Simulation summary

* Tl2ThF6 (#189): r2SCAN net spin moment 0.00 μB per atom
* BaSiB2O6 (#9): r2SCAN net spin moment 0.00 μB per atom
* Li5V2Mo3O10 (#2): r²SCAN+U+rVV10 net spin moment 0.00 μB per atom
* TlInCl2 (#62): r²SCAN+rVV10 net spin moment 0.00 μB per atom
* Bi3Ga2Te3Cl9 (P3m1): r²SCAN+D4 net spin moment 0.00 μB per atom
* RaCuMn2O6 (Cm): r2SCAN net spin moment 0.00 μB per atom
* VFeCo2 (P4/mmm): r2SCAN net spin moment 1.71 μB per atom
* ScPt2Cu (#225): r2SCAN net spin moment 0.00 μB per atom